First-principles data

compound; space group; case; functional; remark; result
L10 IrTi; -; +5.4% [001]/[100] shear strain; DFT (r2SCAN); -; "density of states within about 0.2 eV of the Fermi energy 0.865 states/eV per atom; ⟨vF⟩ 4.589 10⁵ m/s; strain energy Es 10.72 meV/atom; stress in shear 4.287 GPa"
CuPt₇; Fm3̄m, No. 225; under 2.5 GPa; rMS-RPBEl; -; density of states within about 0.2 eV of the Fermi energy 1.104 states/eV per atom
PbSe₃SnZn; I4mm, No. 107; under 2 GPa; DFT-PBEsol; doubtful: the average over energy may be far from the value at the Fermi level itself, and can even change the other way; density of states within about 0.2 eV of the Fermi energy 0.144 states/eV per atom
CoCuNi₂Sn₄; P3m1, No. 156; -; r2SCAN+rVV10; -; density of states within about 0.2 eV of the Fermi energy 0.548 states/eV per atom
CoIr₂Si₄; C2/m, No. 12; -; DFT (r2SCAN); -; "density of states within about 0.2 eV of the Fermi energy 0.267 states/eV per atom; spin polarization near the Fermi level 8.66 %; maximum atom-resolved spin moment 0.576 μ_B"
Cu₈Pb; I4/mmm, No. 139; -; DFT-PBEsol; -; density of states within about 0.2 eV of the Fermi energy 0.301 states/eV per atom
CoFeGeTi; F4̄3m, No. 216; in the CrFeCoGe lattice; DFT (LDA); -; "density of states within about 0.2 eV of the Fermi energy 0.775 states/eV per atom; ⟨vF⟩ 1.819 10⁵ m/s; spin polarization near the Fermi level 37.66 %; maximum atom-resolved spin moment 0.406 μ_B"
L10 RhV; -; under 3 GPa; DFT-PBEsol; -; "density of states within about 0.2 eV of the Fermi energy 1.059 states/eV per atom; ⟨vF⟩ 4.509 10⁵ m/s"
Ga₄TaZr; P6/mmm, No. 191; -; r2SCAN+SOC; -; density of states within about 0.2 eV of the Fermi energy 0.731 states/eV per atom
Nb₅W₄; I4/mmm, No. 139; biaxial ε∥ = -1%, (001) plane; BLYP; -; density of states within about 0.2 eV of the Fermi energy 0.714 states/eV per atom
niobium(IV) sulfide; R3̄m, No. 166; biaxial ε∥ = +1.2%, (0001) plane; rev-vdW-DF2; -; "density of states within about 0.2 eV of the Fermi energy 0.675 states/eV per atom; ⟨vF⟩ 4.045 10⁵ m/s"
PuNTe; P4/nmm; +1% biaxial strain in the (001) plane; DFT (r2SCAN); -; "density of states within about 0.2 eV of the Fermi energy 0.568 states/eV per atom; spin polarization near the Fermi level 41.00 %; maximum atom-resolved spin moment 4.039 μ_B"
Ir₅Ni; Cmmm, No. 65; -; WC; -; density of states within about 0.2 eV of the Fermi energy 1.283 states/eV per atom
ζ′-Au₅Sn; -; -; DFT (LDA); -; density of states within about 0.2 eV of the Fermi energy 0.284 states/eV per atom
AgCu₄Ir; P3m1, No. 156; -; AM05; doubtful: the average over energy may be far from the value at the Fermi level itself, and can even change the other way; density of states within about 0.2 eV of the Fermi energy 0.535 states/eV per atom
AsSc₄Te₄; C2/m, No. 12; -; DFT-PBEsol; -; "density of states within about 0.2 eV of the Fermi energy 0.312 states/eV per atom; Voigt–Reuss–Hill shear modulus 37.81 GPa; Hill Young's modulus EH 92.01 GPa; Poisson's ratio (Hill) 0.217; longitudinal wave velocity of the polycrystalline aggregate 4.321 km s⁻¹; aggregate shear-wave velocity VS 2.599 km s⁻¹"